Within HSE, Hf2LuNaO6 (Pmc21) is found to have a calculated least direct gap of 6.64 eV.
Cs2WO4 (cesium tungstate) (C2/m) was studied in r²SCAN, on the structure from r²SCAN+rVV10, of the electrons alone, where its refractive index in r2SCAN equals 1.656 and its birefringence in r2SCAN equals 0.024.
Within r²SCAN+U+rVV10, Co2Cs3Cl9 (P-3m1) is found to have a volume of 26.6 Å³ per atom.
ZnCo2Mn (Fm-3m) was studied in r²SCAN, where its shear modulus equals 83 GPa and its Young's modulus equals 210 GPa.